First-principles data

crystal  case  method  remark  specific surface energy [J/m^2]
tetragonal Si<sub>2</sub>W(110) slab  13.6 Å thin film  PBE  doubtful: it includes the strain energy of another functional's geometry  2.3